DFT results

crystal; symmetry; system; functional; result
boron oxide (B2O3); Pnn2; temperature: 300; Boltzmann equation in PET-MAD, on a structure that the potential relaxed and DFT didn't; avg. phonon linewidth/frequency (300 K, BTE, ML potential) 17.80 %
rubidium ferrite (RbFeO2); P2_12_12_1; temperature: 300; Boltzmann equation in PET-OMat, on a structure that the potential relaxed and DFT didn't; avg. phonon linewidth/frequency (300 K, BTE, ML potential) 8.20 %
BaZnBr4 (barium zinc bromide); P2_1/c; temperature: 300; Boltzmann equation in PET-MAD, on a structure that the potential relaxed and DFT didn't; avg. phonon linewidth/frequency (300 K, BTE, ML potential) 8.77 %
orthorhombic gadolinium aluminate; -; temperature: 300; Boltzmann equation in PET-OMat, on a structure that the potential relaxed and DFT didn't; "avg. phonon linewidth/frequency (300 K, BTE, ML potential) 1.94 %; MLIP-BTE fraction of phonon thermal conductivity arising from intermode tunneling at 300 K 7.53 %; τ_4ph⁻¹/τ_tot⁻¹ for heat-carrying phonons at T = 300 K (machine-learned potential, Boltzmann equation) 4.4 %; κ-weighted median phonon MFP (MLIP, BTE, 300 K) 56.6 nm"